At the DFT-PBEsol level, volume diffusion of Pd in fcc Au (remark: the same calculation in r2SCAN missed its lab check) shows an energy barrier for migration of the pair formed by Pd on an Au site and an Au vacancy of 1.13 eV.